ωB97M-V//ωB97X-D3(BJ) predicts that O⁻ formation from gaseous PtOCl by electron-induced ion-pair dissociation, leaving PtCl⁺ (remark: not checked against measurements; unsure, as CCSD(T) disagrees; a ground state's spin is unsure; spin-contaminated) has a thermochemical threshold at 0 K of 11.70 eV.